Simulation summary

compound & symmetry & system & theory & remark & defect formation energy [eV] \\
\hline
RuNi$_{2}$Al$_{3}$ & P$\bar{3}$m1, #164 & neutral antisite Al on the Ru sublattice (Al$_{\mathrm{Ru}}$), 36-atom simulation cell, with respect to the elemental phases & MACE-MPA-0 (machine-learned potential) & - & 1.48 \\
Ti$_{10}$Si$_{7}$ & P$\bar{3}$1m, #162 & neutral Si interstitial (Si$_{\mathrm{i}}$), Si-rich environment, 34 atoms per supercell & DFT (PBEsol) & - & -0.66 \\
Mg3Ni8Sn & Cm & neutral Ni vacancy (site 3 of 4), 36-atom cell, from the pure elements & DFT (PBEsol) & - & 1.30 \\
LaRhAsO & P4/nmm, #129 & neutral vacancy on the La sublattice (V$_{\mathrm{La}}$), 32-atom simulation cell, with respect to the elemental phases & HSE06 hybrid DFT & doubtful: it includes the strain energy of another functional's geometry & 6.18 \\
PtBiSb & P2$_{1}$3, #198 & neutral antisite Pt on the Bi sublattice (Pt$_{\mathrm{Bi}}$), 24-atom simulation cell, with respect to the elemental phases & r2SCAN meta-GGA & - & 1.38 \\
ordered Ga$_{0.5}$Al$_{0.5}$P$_{0.25}$As$_{0.75}$ & Pmm2, #25 & neutral vacancy on the As sublattice (V$_{\mathrm{As}}$) (site 2 of 2), 32-atom simulation cell, with respect to the elemental phases & HSE06 hybrid DFT & doubtful: it includes the strain energy of another functional's geometry & 4.37 \\
Sr$_{3}$Ni$_{4}$Sb$_{4}$ & I$\bar{4}$2m, #121 & neutral antisite Sb on the Ni sublattice (Sb$_{\mathrm{Ni}}$), 33-atom simulation cell, with respect to the elemental phases & DFT (PBEsol) & - & 1.23 \\
half-Heusler YbPtSb & - & neutral antisite Yb on the Pt sublattice (Yb$_{\mathrm{Pt}}$), 24-atom simulation cell, with respect to the elemental phases & PET-OMat-S (machine-learned potential) & - & 5.05 \\
Pb$_{3}$Zn$_{2}$S$_{5}$ & Cm, #8 & neutral antisite S on the Pb sublattice (S$_{\mathrm{Pb}}$) (site 3 of 3), 30-atom simulation cell, with respect to the elemental phases & r2SCAN meta-GGA & - & 2.37 \\
Cd4ZnSeTe4 & Cm & neutral Te vacancy (site 4 of 4), 30-atom cell, from the pure elements & MACE-MPA-0 (machine-learned potential) & - & 2.49 \\
copper germanium telluride (Cu$_{2}$GeTe$_{3}$) & Fdd2, #43 & neutral vacancy on the Ge sublattice (V$_{\mathrm{Ge}}$), 24-atom simulation cell, with respect to the elemental phases & DFT (PBEsol) & - & 1.01 \\
PtBr$_{2}$I$_{2}$ & P$\bar{1}$, #2 & neutral vacancy on the Br sublattice (V$_{\mathrm{Br}}$) (site 2 of 2), 30-atom simulation cell, with respect to the elemental phases & BEEF-vdW & doubtful: it includes the strain energy of another functional's geometry & 0.88 \\
CoPdO$_{3}$ & R$\bar{3}$, #148 & neutral vacancy on the O sublattice (V$_{\mathrm{O}}$), 40-atom simulation cell, with respect to the elemental phases & DFT (PBEsol) & - & 1.92 \\
MoCoNi2 & I4/mmm & neutral H interstitial, 36-atom cell, from the pure elements & r2SCAN+rVV10 & doubtful: it includes the strain energy of another functional's geometry & 0.04 \\
Cd4ZnS4Se & Cm & neutral Cd vacancy (site 3 of 4), 30-atom cell, from the pure elements & DFT-LDA & doubtful: it includes the strain energy of another functional's geometry & 4.02 \\
Sr2Au3Ag & Cm & neutral Sr vacancy (site 2 of 2), 24-atom cell, from the pure elements & r2SCAN+SOC & doubtful: it includes the strain energy of another functional's geometry & 3.08 \\
CaPdIn & P31m, #157 & neutral N at an interstitial site (N$_{\mathrm{i}}$), 27-atom simulation cell, with respect to the elemental phases & WC & doubtful: it includes the strain energy of another functional's geometry & 0.03 \\
ZrCd$_{3}$ & Pm$\bar{3}$m, #221 & neutral C at an interstitial site (C$_{\mathrm{i}}$), Cd-rich environment, 32 atoms per supercell & DFT-LDA & doubtful: it includes the strain energy of another functional's geometry & 0.47 \\
ordered TaW$_{0.5}$Mo$_{0.5}$ & Fm$\bar{3}$m, #225 & neutral antisite W on the Ta sublattice (W$_{\mathrm{Ta}}$), 32-atom simulation cell, with respect to the elemental phases & rMS-RPBEl & doubtful: it includes the strain energy of another functional's geometry & 0.04 \\
Pt3Ag & C2/m & neutral Pt-on-Ag antisite, 36-atom cell, Ag-rich & DFT (PBEsol) & doubtful: it relaxed to a cell whose proportions differ from the given one's by over 8% & 0.13 \\
Y$_{2}$Ni$_{3}$ZnGa$_{4}$ & P$\bar{4}$m2, #115 & neutral antisite Zn on the Ni sublattice (Zn$_{\mathrm{Ni}}$) (4-fold site), 30-atom simulation cell, with respect to the elemental phases & SevenNet-l3i5 (machine-learned potential) & - & 0.19 \\
LaPd4P2 & P42/mnm & neutral Pd interstitial, 28-atom cell, from the pure elements & DFT (PBEsol) & - & 2.56 \\
IrPt$_{4}$Pd$_{3}$ & C2/m, #12 & neutral antisite Pd on the Ir sublattice (Pd$_{\mathrm{Ir}}$), 32-atom simulation cell, with respect to the elemental phases & rev-vdW-DF2 & doubtful: it includes the strain energy of another functional's geometry & -0.37 \\
La$_{2}$Ta$_{2}$O$_{5}$Se$_{2}$ & I4/mmm, #139 & neutral La interstitial (La$_{\mathrm{i}}$), 33-atom simulation cell, with respect to the elemental phases & DFT (PBEsol) & - & -1.46 \\